DFT results

ilmenite-type magnesium metagermanate, uniaxial strain ∥ [0001]: +1%; HSE06+BSE; refractive index at 589 nm including excitonic effects 1.910; vs experimental value: unstrained MgGeO3 (phase not stated): refractive index 1.755 (at 589 nm, middle principal value)
BaSiP2O8 (C2/m), external pressure of 6 GPa; G0W0+BSE; refractive index at 589 nm including excitonic effects 1.706
ordered NaCd0.5Zn1.5Al0.5Ga0.5S4 (P1); HSE06+BSE; refractive index at 589 nm including excitonic effects 2.443
AlGaSb2O8 (P2), +1% biaxial strain in the (001) plane, other dimensions held; HSE06+BSE; refractive index at 589 nm including excitonic effects 2.058